Simulation summary

Crystal; Case; Theory; Remark; Summed spin population Σρ(Li) [electrons]; Summed spin population Σρ(Mg) [electrons]; Summed spin population Σρ(Na) [electrons]; Summed spin population Σρ(O) [electrons]
rock-salt magnesium oxide; Li on the Mg site adjacent to Na on the Mg site, charge 0, spin 1, approx. C2v; r2SCAN on HSE06 geometries; HSE06, which gave the structure, may spread the hole too far; 0.00; -0.04; 0.00; 2.04